formula; symmetry; case; functional; remark; result
Ga2TeSe; Cm; sheet, 4 layers; r²SCAN+D3(BJ); doubtful; VBM depth below vacuum 5.1 eV
BaScAlB2O7; R3; -; HSE06; -; calculated bandgap energy 6.1 eV
In3GaSe4; Cm; sheet, 2 layers; PBE+D3(BJ); doubtful; conduction band minimum below the vacuum level 4.7 eV
YAlSi; Cmcm; (110) surface, 3.7 Å film; LDA; -; E_vac − E_F 3.4 eV